Computed values

Q: What does DFT-r2SCAN give for As_Se (4-fold site) in CuBSe2 (space group No. 12) (1 of 16 replaced)?
A: The substitution energy is 1.09 eV.

Q: What does DFT-HSE06 give for Au substituting for Pd in PdF4 (space group I41md) (1 in 8)?
A: The substitution energy is 2.42 eV.

Q: What does r²SCAN+D3(BJ)-ATM give for a substitutional vanadium atom in body-centered tetragonal indium (1 of 32 replaced) (remark: doubtful)?
A: The substitution energy is 0.90 eV.

Task: estimate the SevenNet-l3i5 (machine-learned potential) result for Mn_Fe in La2FeIn8 (space group No. 123) (1 of 4 replaced) (remark: not the ground state).
Answer: substitution energy -0.32 eV

Task: estimate the r²SCAN+D3(BJ) result for S_Te in stannite Cu2HgSnTe4 (1 of 16 replaced).
Answer: substitution energy -0.33 eV

Q: What does r²SCAN+rVV10 give for Mn_Ta in TiTaW (space group No. 156) (1 of 9 replaced) (remark: doubtful: it includes the strain energy of another functional's geometry)?
A: The substitution energy is 0.41 eV.

Q: What does DFT (LDA) give for Ta_Ti in Hf2Nb2TiC5 (space group No. 160) (1 of 4 replaced) (remark: doubtful: it includes the strain energy of another functional's geometry)?
A: The substitution energy is 0.12 eV.

Q: What does DFT-r2SCAN give for Cu substituting for Al in γ′-Ni3Al (space group Pm-3m) (1 in 8)?
A: The substitution energy is 2.12 eV.

Q: What does DFT-PBEsol give for Li substituting for Zn (site 4 of 5) in Zn8S5Se3 (space group Pmm2) (1 in 16)?
A: The substitution energy is 0.33 eV.

Q: What does DFT-r2SCAN give for Ag substituting for Ti (site 1 of 2) in D024 TiPt3 (space group P63/mmc) (1 in 8)?
A: The substitution energy is 4.13 eV.

Q: What does SevenNet-0 (machine-learned potential) give for B_C (next to 3 Hf and 3 V) in Hf2VC3 (space group No. 164) (1 of 12 replaced)?
A: The substitution energy is 0.24 eV.

Task: estimate the BEEF-vdW result for In substituting for Si in CaRhSi (space group P4/nmm) (1 in 8) (remark: doubtful: it includes the strain energy of another functional's geometry).
Answer: substitution energy 0.97 eV

Q: What does MACE-MPA-0 (machine-learned potential) give for Zr_Ti in TiSi2C3 (space group No. 156) (1 of 9 replaced)?
A: The substitution energy is 0.58 eV.

Task: estimate the DFT-HSE06 result for Ni_Ge in Hf2Ge (space group No. 140) (1 of 8 replaced).
Answer: substitution energy 1.98 eV

Task: estimate the PET-OMat-S+D3(BJ) (machine-learned potential) result for S_Se (next to 3 Ba, 2 Ca and 1 Sr) in Ba2SrCaSe4 (space group No. 10) (1 of 24 replaced).
Answer: substitution energy -0.28 eV

Task: estimate the DFT-r2SCAN result for Ga_Sn (site 2 of 2) in Sn3Si5 (space group No. 115) (1 of 12 replaced).
Answer: substitution energy -0.06 eV

Q: What does DFT-PBEsol give for Zn_Cu in La2Cu2O5 (space group No. 55) (1 of 8 replaced)?
A: The substitution energy is -1.15 eV.

Task: estimate the MACE-MPA-0 (machine-learned potential) result for Au_Ag in FePd9Ag2 (space group No. 123) (1 of 4 replaced).
Answer: substitution energy -0.18 eV

Q: What does N12 give for Au_Rh (next to 12 Nb and 2 Rh) in Nb13Rh3 (space group No. 38) (1 of 6 replaced) (remark: doubtful: it includes the strain energy of another functional's geometry)?
A: The substitution energy is 0.79 eV.

Task: estimate the DFT-HSE06 result for Ru_Ir in TaIrSi (space group No. 216) (1 of 16 replaced) (remark: doubtful: it includes the strain energy of another functional's geometry).
Answer: substitution energy 1.75 eV

Q: What does TM give for Sb_Se (next to 6 Ge) in Sn2Ge5Se2Te5 (space group No. 8) (1 of 6 replaced) (remark: doubtful: it includes the strain energy of another functional's geometry)?
A: The substitution energy is 0.84 eV.

Task: estimate the DFT-PBEsol result for Ta_Ca in Ca2Pd2Si (space group No. 43) (1 of 12 replaced).
Answer: substitution energy 3.16 eV

Q: What does SCAN give for Se_O in silver aluminate (space group No. 194) (1 of 16 replaced) (remark: doubtful: it includes the strain energy of another functional's geometry)?
A: The substitution energy is 5.63 eV.

Q: What does BEEF-vdW give for O substituting for As (site 3 of 3) in InGa5PAs5 (space group P2) (1 in 10) (remark: doubtful: it includes the strain energy of another functional's geometry)?
A: The substitution energy is -0.74 eV.

Task: estimate the optB88-vdW result for Sn substituting for Po in Hg2PoTe (space group P4/mmm) (1 in 8) (remark: doubtful: it includes the strain energy of another functional's geometry).
Answer: substitution energy 0.13 eV

Q: What does DFT-r2SCAN give for Cd substituting for Li in LiLaC2N4 (space group P21/m) (1 in 4)?
A: The substitution energy is 4.33 eV.

Q: What does PET-OMat-S (machine-learned potential) give for Au_Cu in Ag3CuF8 (space group No. 166) (1 of 4 replaced)?
A: The substitution energy is 2.04 eV.

Q: What does DFT-HSE06 give for Cu_Ag (site 2 of 2) in Ag3SnSe4 (space group No. 121) (1 of 12 replaced)?
A: The substitution energy is -0.29 eV.

Task: estimate the r²SCAN+D3(BJ)-ATM+SOC result for Zn_Ga (site 4 of 7) in Ga7AlP2As6 (space group No. 160) (1 of 21 replaced) (remark: doubtful: it includes the strain energy of another functional's geometry).
Answer: substitution energy 0.83 eV

Q: What does DFT-HSE06 give for Si_B (site 2 of 2) in LiZnBO3 (space group No. 2) (1 of 8 replaced) (remark: doubtful: it includes the strain energy of another functional's geometry)?
A: The substitution energy is 1.85 eV.

Q: What does DFT-r2SCAN give for P substituting for Te in La2BiTe (space group R-3m) (1 in 7)?
A: The substitution energy is 0.15 eV.

Q: What does r²SCAN+SOC give for Bi_Sb in In3Ga3As5Sb (space group No. 25) (1 of 4 replaced) (remark: doubtful: it includes the strain energy of another functional's geometry)?
A: The substitution energy is 0.57 eV.